Simulation summary

Mg3AlN3 (P4/mmm) | hybrid DFT (HSE06) | E<sub>f</sub>: -0.51 eV/atom
Cs<sub>5</sub>AgCl<sub>4</sub> (I4/mmm), -1.6% uniaxial strain along [001] | hybrid DFT (HSE06) (remark: without LO-TO splitting) | maximum zone-center phonon frequency (no LO-TO splitting): 139 cm-1